Compound & Space group & Theory & Result \\
\hline
Rh₂Cm₅O₁₂ & C2/m & r2SCAN & average Bader volume per Rh atom 10.7 Å^3; mean atomic basin volume of curium from Bader analysis 17.0 Å^3; average Bader volume per O atom 13.2 Å^3 \\
SrSb₃Se₆ & P2₁/m & r2SCAN+rVV10 & average Bader volume per Sr atom 18.8 Å^3; average Bader volume per Sb atom 22.5 Å^3; average Bader volume per Se atom 32.3 Å^3 \\
Mn₈Ba₈O₂₃ & Amm2 & r2SCAN+U & average Bader volume per Ba atom 22.7 Å^3; average Bader volume per Mn atom 7.3 Å^3; average Bader volume per O atom 12.8 Å^3 \\
Sn₂PaCs₃S₆ & C2/m & r2SCAN+rVV10 & average Bader volume per Cs atom 36.4 Å^3; average Bader volume per Pa atom 19.2 Å^3; average Bader volume per Sn atom 23.5 Å^3; average Bader volume per S atom 31.1 Å^3 \\
In₇Pt₂Ca & I4/mmm & r2SCAN & average Bader volume per Ca atom 14.1 Å^3; average Bader volume per Pt atom 25.8 Å^3; average Bader volume per In atom 23.7 Å^3 \\
C12H17N3O2S & Pc & r2SCAN+rVV10 & average Bader volume per C atom 9.5 Å^3; average Bader volume per H atom 6.1 Å^3; average Bader volume per O atom 16.3 Å^3; average Bader volume per N atom 13.8 Å^3; average Bader volume per S atom 31.4 Å^3 \\
Mg₅CaBa₄ & P4/mmm & r2SCAN & average Bader volume per Ba atom 36.4 Å^3; average Bader volume per Ca atom 19.4 Å^3; average Bader volume per Mg atom 46.4 Å^3 \\
Tl₃GeF₇ & Cm & r2SCAN+rVV10 & average Bader volume per Tl atom 29.5 Å^3; average Bader volume per Ge atom 5.5 Å^3; average Bader volume per F atom 14.7 Å^3 \\
Zn₆Ir₃Mg₂ & C2/m & r2SCAN & average Bader volume per Mg atom 5.2 Å^3; average Bader volume per Ir atom 22.8 Å^3; average Bader volume per Zn atom 13.0 Å^3 \\
GaFe₄Ge₃ & R3 & r2SCAN & average Bader volume per Fe atom 11.6 Å^3; average Bader volume per Ga atom 13.2 Å^3; average Bader volume per Ge atom 14.8 Å^3 \\
CaMgZnF6 & P-31c & r2SCAN & average Bader volume per Ca atom 12.0 Å^3; average Bader volume per Mg atom 4.4 Å^3; average Bader volume per Zn atom 8.5 Å^3; average Bader volume per F atom 14.9 Å^3 \\
C₁₆H₁₀Br₂F₄N₆O₂ & P1̄ & r2SCAN+rVV10 & average Bader volume per C atom 8.4 Å^3; average Bader volume per H atom 4.5 Å^3; average Bader volume per O atom 16.8 Å^3; average Bader volume per N atom 15.5 Å^3; average Bader volume per Br atom 33.2 Å^3; average Bader volume per F atom 15.7 Å^3 \\
Ag₃Sr₆N & P2₁/c & r2SCAN & average Bader volume per Sr atom 24.5 Å^3; average Bader volume per Ag atom 52.9 Å^3; average Bader volume per N atom 23.6 Å^3 \\
Sn₁₅La₄Ca & P4/mmm & r2SCAN & average Bader volume per Ca atom 14.4 Å^3; average Bader volume per La atom 23.0 Å^3; average Bader volume per Sn atom 29.5 Å^3 \\
Hf₆CoN₄ & Cmcm & r2SCAN & average Bader volume per Co atom 20.7 Å^3; average Bader volume per Hf atom 12.9 Å^3; average Bader volume per N atom 12.2 Å^3 \\
Ru₃Hf₃GeSi₂ & P6̄2m & r2SCAN & average Bader volume per Hf atom 13.0 Å^3; average Bader volume per Ru atom 18.4 Å^3; average Bader volume per Ge atom 14.0 Å^3; average Bader volume per Si atom 16.9 Å^3 \\
MnNiZnF₆ & P3̄1c & r2SCAN+U & average Bader volume per Zn atom 8.5 Å^3; average Bader volume per Ni atom 8.7 Å^3; average Bader volume per Mn atom 10.2 Å^3; average Bader volume per F atom 13.2 Å^3 \\
SnGa₂Sc₅ & I4/mcm & r2SCAN & average Bader volume per Sc atom 14.0 Å^3; average Bader volume per Ga atom 29.7 Å^3; average Bader volume per Sn atom 41.5 Å^3 \\
Cu₃Sr₂O₄I₂ & I4/mmm & r2SCAN+U & average Bader volume per Sr atom 17.6 Å^3; average Bader volume per Cu atom 12.4 Å^3; average Bader volume per O atom 13.8 Å^3; average Bader volume per I atom 46.8 Å^3 \\
FePdTeO6 & C2 & r2SCAN+U & average Bader volume per Fe atom 9.7 Å^3; average Bader volume per Pd atom 10.8 Å^3; average Bader volume per Te atom 8.6 Å^3; average Bader volume per O atom 12.2 Å^3 \\
Ga₂Mg₂Sr & I4/mmm & r2SCAN & average Bader volume per Sr atom 21.0 Å^3; average Bader volume per Mg atom 9.0 Å^3; average Bader volume per Ga atom 40.6 Å^3 \\
TaNb5C4 & C2/m & r2SCAN & average Bader volume per Ta atom 10.6 Å^3; average Bader volume per Nb atom 14.9 Å^3; average Bader volume per C atom 11.3 Å^3 \\
Bi₂TmLi₃Se₆ & C2/m & r2SCAN & average Bader volume per Li atom 4.2 Å^3; average Bader volume per Tm atom 15.3 Å^3; average Bader volume per Bi atom 22.8 Å^3; average Bader volume per Se atom 35.3 Å^3 \\
RuCuZn2 & Fm-3m & r2SCAN & average Bader volume per Ru atom 16.9 Å^3; average Bader volume per Cu atom 12.0 Å^3; average Bader volume per Zn atom 11.3 Å^3 \\
Pt₅Ni₄ & C2/m & r2SCAN & average Bader volume per Ni atom 10.1 Å^3; average Bader volume per Pt atom 16.1 Å^3 \\
C₁₃H₁₀Br₂N₂ & C2/c & r2SCAN+rVV10 & average Bader volume per C atom 8.8 Å^3; average Bader volume per H atom 6.3 Å^3; average Bader volume per N atom 22.0 Å^3; average Bader volume per Br atom 37.1 Å^3 \\
Sn₂PdNiZr₂ & Pm & r2SCAN & average Bader volume per Zr atom 15.3 Å^3; average Bader volume per Ni atom 17.8 Å^3; average Bader volume per Pd atom 22.8 Å^3; average Bader volume per Sn atom 25.1 Å^3 \\
BiZr₂ & Cmcm & r2SCAN & average Bader volume per Zr atom 19.8 Å^3; average Bader volume per Bi atom 30.4 Å^3 \\
CuPd₈As₂ & Cm & r2SCAN & average Bader volume per Pd atom 15.8 Å^3; average Bader volume per Cu atom 12.2 Å^3; average Bader volume per As atom 14.0 Å^3 \\
ScTiNb & P4/nmm & r2SCAN & average Bader volume per Sc atom 17.2 Å^3; average Bader volume per Ti atom 22.3 Å^3; average Bader volume per Nb atom 21.4 Å^3 \\
Sn₄Co₂Mg & R3̄m & r2SCAN & average Bader volume per Mg atom 7.3 Å^3; average Bader volume per Co atom 16.2 Å^3; average Bader volume per Sn atom 25.4 Å^3 \\
AuPd₂W & P4/mmm & r2SCAN & average Bader volume per W atom 14.2 Å^3; average Bader volume per Pd atom 15.3 Å^3; average Bader volume per Au atom 17.7 Å^3 \\